First-principles data

m-hafnium oxide, molybdenum in an interstitial position (Moᵢ), charge -3, spin 1/2, about C1 symmetry, nucleus: Hf with 7 O at 2.10 to 2.28 Å and 1 Mo at 2.55 Å, 2.55 Å from the atom with the most spin by hybrid DFT (HSE06) (remark: this charge is never the stable one) → site spin magnetisation (Voronoi-cell integration) 0.175 electrons, net s-electron spin within the atom's projector augmented-wave sphere 0.002 electrons, p-projected spin magnetization within the atom's PAW sphere 0.004 electrons, d-orbital spin population in the atom's PAW sphere 0.123 electrons
zinc-blende SiGe (F-43m), N on Si's site, an ordered alloy, charge 0, spin 1/2, about Td symmetry, nucleus: Ge with 4 Si at 2.40 Å, 5.71 Å from the atom with the most spin, mean of 12 alike by hybrid DFT (HSE06) → site spin magnetisation (Voronoi-cell integration) 0.000 electrons
diamond cubic Si (Fd-3m), Al on Si's site next to B on Si's site, charge -1, spin 1/2, about C3v symmetry, nucleus: Si with 4 Si at 2.36 to 2.37 Å, 6.44 Å from the atom with the most spin, mean of 3 alike by PBEsol on HSE06 geometries (remark: probably depends on the cell's size) → site spin magnetisation (Voronoi-cell integration) 0.010 electrons
beta-silicon nitride, silicon-on-nitrogen antisite adjacent to oxygen in an interstitial position (Si_{N}–Oᵢ), charge 0, spin 1/2, on the N site with 3 Si at a mean 1.74 Å, about C1 symmetry, nucleus: Si with 4 N at 1.71 to 1.74 Å, 3.44 Å from the atom with the most spin by r2SCAN on HSE06 geometries (remark: this charge is never the stable one) → site spin magnetisation (Voronoi-cell integration) 0.002 electrons
low quartz (silica), substitutional carbon on the oxygen site adjacent to fluorine in an interstitial position (C_{O}–Fᵢ), charge 0, spin 1/2, about C1 symmetry, nucleus: F with 1 C at 1.36 Å, part of the defect, 1.36 Å from the atom with the most spin by r2SCAN on HSE06 geometries → site spin magnetisation (Voronoi-cell integration) 0.107 electrons
4H-silicon carbide, substitutional nickel on the silicon site (Ni_{Si}), 4H polytype, charge 0, spin 1, on the hexagonal site of Si, about Cs symmetry, nucleus: Si with 4 C at 1.87 to 1.89 Å, 3.11 Å from the atom with the most spin, mean of 2 alike by hybrid DFT (HSE06) → site spin magnetisation (Voronoi-cell integration) 0.013 electrons, net s-electron spin within the atom's projector augmented-wave sphere 0.002 electrons, p-projected spin magnetization within the atom's PAW sphere 0.004 electrons, d-orbital spin population in the atom's PAW sphere 0.003 electrons
α-alumina (R-3c), substitutional silicon on the aluminum site adjacent to an aluminum vacancy (Si_{Al}–V_{Al}), charge 0, spin 1, about C1 symmetry, nucleus: O with 3 Al at 1.77 to 1.85 Å, 3.11 Å from the atom with the most spin by r2SCAN on HSE06 geometries → site spin magnetisation (Voronoi-cell integration) 0.126 electrons
rutile tin dioxide, substitutional aluminum on the tin site (Al_{Sn}), charge +1, spin 1, about C1 symmetry, nucleus: Sn with 6 O at 2.03 to 2.23 Å, 2.23 Å from the atom with the most spin by PBEsol on HSE06 geometries (remark: not a gapped ground state in this method) → site spin magnetisation (Voronoi-cell integration) -0.006 electrons
wurtzite aluminum nitride (P6₃mc), substitutional silicon on the nitrogen site (Si_{N}), charge +2, spin 3/2, about C3v symmetry, nucleus: Si with 4 Al at 2.39 to 2.42 Å, part of the defect and with the most spin by r2SCAN on HSE06 geometries → site spin magnetisation (Voronoi-cell integration) 1.419 electrons
rutile TiO2 (P42/mnm), vacancy of O, charge +1, spin 1/2, about Cs symmetry, nucleus: Ti with 6 O at 1.87 to 2.02 Å, 2.82 Å from the atom with the most spin by r2SCAN on HSE06 geometries (remark: the defect's images may have set the spin's place; its structure isn't quite that of the measured centre) → site spin magnetisation (Voronoi-cell integration) 0.144 electrons
Si2N2O (Cmc21), vacancy of N next to interstitial H, charge -1, spin 1/2, about C1 symmetry, nucleus: Si with 1 H at 1.54 Å, 1 O at 1.66 Å and 2 N at 1.78 to 1.81 Å, with the most spin by PBEsol on HSE06 geometries (remark: this charge is never the stable one) → site spin magnetisation (Voronoi-cell integration) 0.233 electrons
zinc-blende GaP (F-43m), vacancy of Ga next to a vacancy of P, charge +2, spin 1, about Cs symmetry, nucleus: P with 4 Ga at 2.36 to 2.38 Å, 6.61 Å from the atom with the most spin, mean of 2 alike by DD-PBE0 on HSE06 geometries → site spin magnetisation (Voronoi-cell integration) 0.042 electrons